r2SCAN meta-GGA run on tetragonal NaSr3Bi4I2 (space group I4/mmm) finished: flat-surface absorptance averaged over the solar spectrum = 38 %, plasmonic quality factor −ε1/ε2 at 633 nm = 0.84, spectral reflectance at 633 nm = 67 %, T_vis (daylight, 10 nm thick film) = 78 %
r2SCAN+rVV10 run on CuHg2Se (space group R-3m) finished: flat-surface absorptance averaged over the solar spectrum = 47 %, plasmonic quality factor −ε1/ε2 at 633 nm = 0.47, spectral reflectance at 633 nm = 33 %